Calculated properties

Formula, Symmetry, Case, Theory, Remark, Result
Na₂YBiO₄, No. 10, external pressure of 7.5 GPa, rev-vdW-DF2, -, average volume per atom 13.3 Å³ per atom
RbNaZnS2, C2/c, -, DFT-LDA, -, average volume per atom 23.8 Å³ per atom
K₂AgIrCl₆, No. 164, +1% [11̄00] uniaxial strain, HSE06 hybrid DFT, -, cell parameter a 7.025 Å; lattice parameter c 6.874 Å; calculated density 3.363 g/cm3; average distance from each atom to its closest neighbor 2.575 Å; minimum first-shell coordination distance d_min of Cl 2.354 Å; longest Cl bond length in the first coordination shell 2.355 Å
Ag₃Te₂, No. 99, -, r2SCAN meta-GGA, -, resistivity ρ at 300 K 39.9 μΩ·cm
Y4AsP2Te, Cmmm, on the lattice of Sc4AsP2Te, MACE-MPA-0 (machine-learned potential), without LO-TO splitting, highest optical phonon frequency at Γ 320 cm⁻¹
InGa₂S₂Se, No. 8, -, rVV10, -, Hill-averaged shear modulus G_H 13.65 GPa; modulus of elasticity (Hill average) 35.13 GPa; maximum phonon frequency at Γ (simulation cell) 316.4 cm⁻¹; Hill-averaged Poisson ratio 0.287; harmonic mean of the directional hole effective masses 0.565 m_0
MoTi₈, No. 139, -, DFT (PBEsol), -, electronic density of states near the Fermi level (within about 0.2 eV) 1.917 states/eV per atom
Cd₂PbSiPAs₃, No. 1, -, DFT (PBEsol), -, formation enthalpy -0.02 eV atom⁻¹
NbPt₂, No. 71, (001)-plane biaxial strain: +0.8%, PET-MAD-S 1.6 (machine-learned potential), without LO-TO splitting, highest optical phonon frequency at Γ 183 cm⁻¹
Zr₂TaNb₅S₁₂, No. 1, -, DFT (PBEsol), without LO-TO splitting, highest optical phonon frequency at Γ 424 cm⁻¹
TaW4Ru, P-3m1, -, MACE-MPA-0 (machine-learned potential), -, softest optical mode frequency at q = 0 (negative if unstable) 105.5 cm⁻¹
Sr₃InO, No. 221, -, SevenNet-0 (machine-learned potential), -, softest optical mode frequency at q = 0 (negative if unstable) 77.30 cm⁻¹
Au₂InGaS₄, No. 82, in the unit cell of Ag₂InGaS₄, SCAN, -, theoretical VBM–CBM gap 0.00 eV
Cs₂LiIrCl₆, No. 225, -, r2SCAN meta-GGA, -, Hill-averaged shear modulus G_H 11.64 GPa; modulus of elasticity (Hill average) 30.26 GPa; Hill-averaged Poisson ratio 0.300; polycrystalline longitudinal sound velocity 3.062 km s⁻¹; shear sound speed (polycrystalline) 1.637 km s⁻¹
SnZnSe₂, No. 186, -, sX-LDA, -, average volume per atom 27.2 Å³ per atom
Si2Se3S, Fmm2, -, DFT (PBEsol), without LO-TO splitting, highest optical phonon frequency at Γ 270 cm⁻¹